hybrid DFT (HSE06) predicts that the (0 0 1) surface plane of brannerite-type magnesium metavanadate (O-terminated, with V beneath, from the bulk band edges) has a conduction band minimum below the vacuum level of 3.97 eV.

r2SCAN with HSE06 band edges predicts that a Te_Sb center in CdSbS2Cl (space group Pnma) (in the growth that favours it most) has a formation energy (EF = Eg/2) of 0.51 eV.

DFT (r2SCAN) gives a neutral Fe vacancy in FeB (space group Cmcm) (Fe-rich) a defect formation energy of 1.82 eV.

r2SCAN+U predicts that a randomly mixed alloy of LuV0.5Ni0.5O3 (space group Pnma) has a formation energy of -2.96 eV per atom.

DFT (r2SCAN) predicts that the (0001) surface plane of La2NiPd3Ga2 intermetallic (space group P3m1) (La-terminated, with Pd, Ga, Pd, La and Pd beneath and, on the other side, Ni-terminated, with Ga beneath) has a mean surface energy γ of 1.12 J/m² and an average isotropic surface stress (positive = tensile) of 0.0 N/m.

r2SCAN with HSE06 band edges predicts that Se vacancy in PtGeSe (space group Pca21) (remark: further charges may be stable) has a FWHM at 300 K of the luminescence from hole capture by a centre of charge 0 of 0.20 eV.

r2SCAN with HSE06 band edges predicts that an O_i center in RTP (space group Pna21) has an emission bandwidth at 300 K for electron capture by a center of charge +1 of 0.85 eV.

DFT (r2SCAN) predicts that the (0001) surface plane of lanthanum gallium nitride LaGaN (space group R-3m) (N-terminated, with La beneath) has a direction-averaged surface stress (tensile positive) of 3.5 N/m.

r2SCAN+rVV10 predicts that the (1 0 -1) surface plane of lanthanum phosphide La6P5 (space group C2/m) (La-terminated, with La4P5 beneath) has an E_vac − EF of 2.83 eV.

hybrid DFT (HSE06) gives the (1 0 0) surface plane of marcasite iron disulphide (S-terminated, with Fe beneath, from the bulk band edges) a conduction band minimum below the vacuum level of 4.15 eV.

r2SCAN with HSE06 band edges gives a La_Ba center in barium lanthanum platinum oxide BaLa2PtO5 (space group P4/mbm) a FWHM at 300 K of the luminescence from hole capture by a centre of charge 0 of 0.68 eV.

DFT (r2SCAN) predicts that the (1 1 1) surface plane of La3Ga2Sn3 intermetallic (space group Cmcm) (La-terminated, with La and Ga beneath) has a direction-averaged surface stress (tensile positive) of 0.7 N/m.